DFT results

Formula; Case; Theory; Remark; Vertical level above valence band of ZnO (charge -1 to 0) [eV]; Relaxation energy after the vertical transition (charge -1 to 0) [eV]; Mass-weighted displacement ΔQ between the charge states (0/-1) [amu^½ Å]
interstitial H near the interface of amorphous Al2O3 on ZnO(11-20); 1.8 Å from interface 1 in a-Al2O3, bonded to 1 O for q = +1 and to 1 Al for q = -1; DFT-HSE06; "one site in one model; a metastable level; this method missed its lab check; includes rebonding"; 0.07; 1.64; 6.4